DFT results

crystal & theory & nearest-neighbour Ta_ads–Al_surf distance [Å] & shortest Ta(adsorbate)–Ta(surface) bond length [Å] & nearest-neighbour C_ads–Al_surf distance [Å] & nearest-neighbour Cl_ads–Al_surf distance [Å] & largest Ta-C bond length inside the adsorbate [Å] & C–C bond distance in the adsorbate [Å] \\
\hline
Ta(C$_2$H$_4$)Cl$_4$ on the Al-terminated (110) surface of Al$_3$Ta & rev-vdW-DF2 & 2.91 & 3.09 & 2.23 & 2.25 & 2.29 & 1.48 \\